DFT results

compound	case	functional	remark	result
gaseous AgCl(PH3)	name: chloro(phosphine)silver	PBE0-D3(BJ)//ωB97X-D3(BJ)	not checked against measurements	vertical ionization energy 9.34 eV; adiabatic ionization energy 9.28 eV; vertical electron affinity 0.27 eV; adiabatic electron affinity 0.46 eV; anion vertical detachment energy 1.10 eV
gaseous AuMe(PH3)	name: methyl(phosphine)gold	CCSD(T)//ωB97X-D3(BJ)	not checked against measurements	vertical ionization energy 8.84 eV; adiabatic ionization energy 8.47 eV
gaseous ZrF(OH)3	name: fluorotrihydroxozirconium	PBE0-D3(BJ)//ωB97X-D3(BJ)	not checked against measurements	vertical ionization energy 11.01 eV; adiabatic ionization energy 10.55 eV
gaseous Mo(NtBu)2(NMe2)2	name: bis(tert-butylimido)bis(dimethylamido)molybdenum	B2GP-PLYP-D3(BJ)//ωB97X-D3(BJ)	not checked against measurements; spin-contaminated	vertical ionization energy 7.08 eV
gaseous MnOF	name: fluorooxomanganese	CCSD(T)//ωB97X-D3(BJ)	not checked against measurements	vertical ionization energy 10.73 eV; adiabatic ionization energy 10.34 eV; vertical electron affinity 2.33 eV; adiabatic electron affinity 2.42 eV; anion vertical detachment energy 2.58 eV
gaseous CrO2(OH)2	name: dihydroxodioxochromium	ωB97M-V//ωB97X-D3(BJ)	not checked against measurements; the double hybrid and the other functionals disagree	vertical ionization energy 11.80 eV; adiabatic ionization energy 11.10 eV
gaseous InCl2(OPh)	name: dichloro(phenoxo)indium	PBE0-D3(BJ)//ωB97X-D3(BJ)	not checked against measurements	vertical ionization energy 8.38 eV; adiabatic ionization energy 7.84 eV; vertical electron affinity 1.16 eV; adiabatic electron affinity 2.53 eV; anion vertical detachment energy 3.45 eV
gaseous Ga(NCO)3	name: tris(isocyanato)gallium	B2GP-PLYP-D3(BJ)//ωB97X-D3(BJ)	not checked against measurements	vertical ionization energy 11.33 eV; adiabatic ionization energy 10.92 eV; vertical electron affinity 0.30 eV; adiabatic electron affinity 2.13 eV; anion vertical detachment energy 3.52 eV
gaseous Si(SH)2	name: bis(sulfanyl)silicon	CCSD(T)//ωB97X-D3(BJ)	not checked against measurements	vertical ionization energy 9.09 eV; adiabatic ionization energy 8.72 eV; vertical electron affinity 0.38 eV; adiabatic electron affinity 0.72 eV; anion vertical detachment energy 1.31 eV
gaseous CaO	name: calcium monoxide	PBE0-D3(BJ)//ωB97X-D3(BJ)	not checked against measurements	vertical ionization energy 6.82 eV; adiabatic ionization energy 6.62 eV; vertical electron affinity 0.84 eV; adiabatic electron affinity 0.90 eV; anion vertical detachment energy 0.95 eV
gaseous AlCl2(NSi2H6)	name: dichloro(disilylamido)aluminium	PBE0-D3(BJ)//ωB97X-D3(BJ)	-	vertical ionization energy 9.85 eV
gaseous IrMe(CO)3	name: tricarbonyl(methyl)iridium	PBE0-D3(BJ)//ωB97X-D3(BJ)	not checked against measurements	vertical ionization energy 8.55 eV; adiabatic ionization energy 8.47 eV; vertical electron affinity 1.16 eV; adiabatic electron affinity 1.37 eV; anion vertical detachment energy 1.45 eV
gaseous SiCl3(SH)	name: trichloro(sulfanyl)silane	B2GP-PLYP-D3(BJ)//ωB97X-D3(BJ)	not checked against measurements	vertical ionization energy 10.42 eV; adiabatic ionization energy 9.95 eV; adiabatic electron affinity 0.61 eV; anion vertical detachment energy 2.78 eV
gaseous CF3SO3H	name: trifluoromethanesulfonic acid	PBE0-D3(BJ)//ωB97X-D3(BJ)	-	vertical ionization energy 12.37 eV; adiabatic ionization energy 11.25 eV
gaseous LaCl2(NCO)	name: dichloro(isocyanato)lanthanum	B2GP-PLYP-D3(BJ)//ωB97X-D3(BJ)	not checked against measurements	vertical ionization energy 10.73 eV; adiabatic ionization energy 9.97 eV; vertical electron affinity 1.43 eV; adiabatic electron affinity 1.52 eV; anion vertical detachment energy 1.69 eV
gaseous Pt(CO)2(SMe2)	name: dicarbonyl(dimethyl sulfide)platinum	r2SCAN-D4//ωB97X-D3(BJ)	not checked against measurements	vertical ionization energy 7.99 eV; adiabatic ionization energy 7.41 eV; vertical electron affinity 0.48 eV; adiabatic electron affinity 0.70 eV; anion vertical detachment energy 0.82 eV
gaseous C2N2	name: cyanogen	B2GP-PLYP-D3(BJ)//ωB97X-D3(BJ)	-	vertical ionization energy 13.66 eV; adiabatic ionization energy 13.40 eV; adiabatic electron affinity 0.30 eV
gaseous AlH(iPr)	name: hydrido(isopropyl)aluminium	r2SCAN-D4//ωB97X-D3(BJ)	not checked against measurements	vertical ionization energy 7.20 eV; vertical electron affinity 0.54 eV; adiabatic electron affinity 0.90 eV; anion vertical detachment energy 1.12 eV
gaseous BH(OEt)	name: ethoxohydridoboron	B2GP-PLYP-D3(BJ)//ωB97X-D3(BJ)	not checked against measurements	vertical ionization energy 7.77 eV; adiabatic ionization energy 6.08 eV; adiabatic electron affinity -0.03 eV; anion vertical detachment energy 0.27 eV
gaseous SnF2Br	name: bromodifluorotin	CCSD(T)//ωB97X-D3(BJ)	not checked against measurements	vertical ionization energy 10.18 eV; adiabatic ionization energy 9.25 eV; vertical electron affinity 3.47 eV; adiabatic electron affinity 4.13 eV; anion vertical detachment energy 4.58 eV
gaseous IrClBr3	name: tribromochloroiridium	CCSD(T)//ωB97X-D3(BJ)	not checked against measurements; a ground state's spin is unsure	vertical ionization energy 9.10 eV; adiabatic ionization energy 8.84 eV; vertical electron affinity 3.55 eV; adiabatic electron affinity 4.51 eV
gaseous phenol	-	B2GP-PLYP-D3(BJ)//ωB97X-D3(BJ)	-	vertical ionization energy 8.62 eV; adiabatic ionization energy 8.42 eV
gaseous AlCl2(OSiMe3)	name: dichloro(trimethylsiloxo)aluminium	B2GP-PLYP-D3(BJ)//ωB97X-D3(BJ)	not checked against measurements	vertical ionization energy 10.44 eV; adiabatic ionization energy 9.32 eV; adiabatic electron affinity 1.00 eV; anion vertical detachment energy 2.46 eV
gaseous BEt	name: ethylboron	r2SCAN-D4//ωB97X-D3(BJ)	this method's mean absolute error is over its lab check's limit	vertical ionization energy 8.18 eV